DFT results

r²SCAN predicts that an O atom (bonded to 3 In and 1 Zn; 2.69 Å from the defect) at an O vacancy (charge 0; the missing O was bonded to 3 In and 1 Ga; nearest metals In at 1.7 Å, Ga at 1.8 Å, In at 2.4 Å, In at 2.6 Å and Zn at 3.3 Å) in low-density a-InGaZnO4 (ρ = 5.53 g/cm³) (remark: not checked against measurements; a learned potential made the glass; with the core hole its sign may differ) has an initial-state ΔBE(O 1s) vs. the O mean in the defect-free film of 0.12 eV and an O 1s binding energy shift in the initial-state approximation, relative to the same atom without the defect of 0.15 eV.